We ran DD-PBE0 on HSE06 geometries on a Tc-on-Hf substitution in monoclinic hafnia (charge +2, spin 1/2, about C1 symmetry, nucleus: O with 1 Tc at 2.00 Å and 3 Hf at 2.22 to 2.38 Å, 2.0 Å from the atom with the most spin) and found that its ¹⁷O isotropic hyperfine coupling constant is -1.98 MHz, its ¹⁷O anisotropic HFCC A_aniso (A∥ = A_iso + 2A_aniso) is -9.64 MHz, its ¹⁷O quadrupolar coupling constant C_Q is -5.43 MHz and its spin-up minus spin-down electron count in the atom's Voronoi cell is 0.040 electrons.

When a Ni-on-La substitution in A-type lanthana (charge 0, spin 3/2, about C3v symmetry, nucleus: O with 1 Ni at 1.86 Å and 3 La at 2.53 to 2.59 Å, 1.86 Å from the atom with the most spin, mean of 3 alike) is calculated with DD-PBE0 on HSE06 geometries, the ¹⁷O isotropic hyperfine coupling constant is -15.4 MHz, the ¹⁷O anisotropic HFCC A_aniso (A∥ = A_iso + 2A_aniso) is 5.93 MHz, the ¹⁷O quadrupolar coupling constant C_Q is -3.71 MHz and the spin-up minus spin-down electron count in the atom's Voronoi cell is 0.242 electrons.